P on Si's site with added H near the interface of Si3N4 on Si(001) (9.3 Å into the Si from interface 1) was studied in r2SCAN (remark: one site in one model; one charge is only metastable; the passivant doesn't stay bonded at the defect; the same calculation in HSE06 missed its lab check), where its transition level above valence band of Si (+2/+1) equals -0.01 eV.
an O vacancy with 2 N in place of 2 O beside it near the interface of HfO2 on Si(001) (in amorphous HfO2, 0.3 Å from interface 1, where the upper (001) face of Si meets HfO2) was studied in TASK (remark: one site in one model; one charge is only metastable; the defect moves or rebonds away from this site; includes a wider rearrangement of the stack; its rebonding leaves an atom further out short of a bond; the same calculation in HSE06 missed its lab check), where its transition level above valence band of Si (0/-1) equals 3.46 eV and its transition level above valence band of Si (0/-2) equals 2.06 eV.
V_O near the interfaces of a HfO2/SiO2 bilayer on Si(110) (in SiO2 (amorphous), 0.2 Å away from its boundary with the upper (110) side of the Si slab, interface no. 1, site with 2-fold silicon coordination) was studied in HISS (remark: one site in one model; one charge is only metastable; the same calculation in HSE06 missed its lab check), where its transition level above valence band of Si (+1/0) equals -2.38 eV and its transition level above valence band of Si (0/-1) equals 3.38 eV.
Within r2SCAN, interstitial H near the interface of SiO2 on Si(001) under 1.5% biaxial tension (1.2 Å into the amorphous SiO2 from interface 1, bonded to 1 Si at charge +1, bonded to 1 H at charge -1) (remark: one site in one model; one charge is only metastable; includes a wider rearrangement of the stack; its rebonding leaves an atom further out short of a bond; the defect moves or rebonds away from this site; not converged with the cell's size; its depth differs with its charge; the same calculation in HSE06 missed its lab check) is found to have a transition level above valence band of Si (+1/-1) of 0.73 eV.